First-principles data

Task: estimate the PBE+D3(BJ) result for the neutral germanium vacancy (V_Ge) in orthorhombic HfGeTe4 (space group Cmc21) (supercell of 36 atoms).
Answer: mean outward shift of the defect site's first shell of neighbours -0.098 Å and largest shift of a host atom 0.202 Å

Q: What does DFT-PBEsol give for neutral phosphorus on the gallium site (P_Ga) in trigonal GaAlP2 (space group P3m1) (supercell of 36 atoms)?
A: The mean outward shift of the defect site's first shell of neighbours is 0.026 Å and the largest shift of a host atom is 0.032 Å.